Within r²SCAN+U, CrWO4 (Cmmm) is found to have a largest site-resolved magnetic moment of 2.47 μB, a net magnetization of 0.73 T and a magnetic energy difference ΔE = E_other − EFM (lowest-energy other order) of 7 meV per magnetic atom.
Within r²SCAN+rVV10, N2ZnZr (P63mc) is found to have an E_form of -1.2 eV/atom.
Within r2SCAN meta-GGA, Na5O8V3 (F222) is found to have a computed minimum direct band gap of 0.18 eV.
TiFeSi (Pnma) was studied in r2SCAN meta-GGA, where its E_form equals -0.6 eV/atom.
Within r²SCAN+U, Cr2NbO6 (P21) is found to have a mass density of 5.20 g cm⁻³.
Within r²SCAN+rVV10, half-Heusler PtSnTh is found to have a modulus of elasticity in shear of 47 GPa and a Young modulus of 125 GPa.
Within r2SCAN meta-GGA, Mg5Zr (P-62m) is found to have a mass density of 2.62 g cm⁻³, an E_compound − E_competing phases of 130 meV atom⁻¹, a cohesive energy of 2.24 eV/atom and a N(EF) of 0.64 per eV per atom.
Within r²SCAN+D4, Bi2S2Te (R3m) is found to have a net spin moment of 0.0 Bohr magnetons per atom.
Within r²SCAN+U, Fe2MgO6Ti (R3) is found to have an E_form of -2.5 eV/atom.
Within r²SCAN+U, U5O13 (Pmmm) is found to have an E_form of -3.4 eV/atom.
Within r²SCAN+rVV10, K6P3Tl (P1) is found to have a computed minimum direct band gap of 1.04 eV.
CaMgP2S6 (R3) was studied in r2SCAN meta-GGA, where its mass density equals 2.25 g cm⁻³, its E_compound − E_competing phases equals 37 meV atom⁻¹ and its cohesive energy equals 3.87 eV/atom.